Calculated properties

Crystal  Symmetry  Case  Method  Remark  ε(0)  expt.
Cd2Mg2SeTe3  Pmm2  -  DFT-PBEsol  doubtful  9.6  -
Zn6Se5S  P31m, trigonal  -  DFT-PBEsol  -  9.8  -
wurtzite ZnTe  P6_3mc, hexagonal  (10-10) biaxial strain, ε = -1.2%  DFT-r2SCAN  -  10.0  unstrained ZnTe (phase not stated): static permittivity = 10.1 (low frequency)
Mg2Cd3Te5  I-4m2, tetragonal  -  DFT-PBEsol  doubtful  10.0  -
CaMg3Bi2N6  P1, triclinic  -  DFT-r2SCAN  doubtful  11.4  -
InVO4  I4_1/a, tetragonal  -  r²SCAN+D3(BJ)  -  19.6  -
Sb3AsNb4O16  P1, triclinic  -  DFT-r2SCAN  -  24.9  -
Sr2YAgF8  I4/mmm, tetragonal  -  DFT-r2SCAN  -  7.6  -